Computed values

Compound & Space group & Theory & Result \\
\hline
LiCoP2O7 & P1 & r2SCAN+U & valence-band separation E$_{v1}$ − E$_{v2}$ within the VBM spin channel 0.07 eV \\
CrFeIr$_{2}$ & Pmm2 & DFT-r2SCAN & d$_{NN}$(Cr–Ir) 2.63 Å; d$_{NN}$(Fe–Ir) 2.63 Å \\
RaFe2(PO4)2 & P-1 & DFT-HSE06 & highest Fe on-site moment magnitude within atom-centered spheres 3.49 μ_B \\
Sr2AlZrS5 & Cmc21 & DFT-r2SCAN & unsigned quadrupole coupling constant (QCC) of Zr 12.7 MHz; Zr NQR frequency ν$_{NQR}$ (highest line) 3.77 MHz \\
Tl$_{3}$LaSb$_{2}$Te$_{6}$ & C2/m & r2SCAN+rVV10 & unsigned quadrupole coupling constant (QCC) of Sb 39.6 MHz; Sb NQR frequency ν$_{NQR}$ (highest line) 11.7 MHz \\
TaNi$_{2}$Ru & I4/mmm & DFT-r2SCAN & ρλ along the worst axis 18.1 ×10⁻¹⁶ Ω m²; spin polarisation of the current 7 % \\
C$_{11}$H$_{16}$O$_{6}$ & P2$_{1}$ & r2SCAN+rVV10 & hole effective mass along [010] 2.5 m₀; m$_{h}$* (2° from c) 16 m₀ \\
FeIrGa & P$\bar{6}$2m & DFT-r2SCAN & avg. Bader charge (Fe) 0.68 e; avg. Bader charge (Ir) -1.18 e; avg. Bader charge (Ga) 0.50 e \\